Calculated properties

formula & space group & theory & CBM effective mass [m0] \\
\hline
orthorhombic Li2GeSe3 & Imm2 & TASK & 0.40 \\
MgPb4Se5 & R3m & SCAN+rVV10 & 0.74 \\
orthorhombic ZnBaOSe & Cmcm & GGA-PBEsol & 0.20 \\
tetragonal AlInCuLiSe4 & I-4 & HISS & 0.22 \\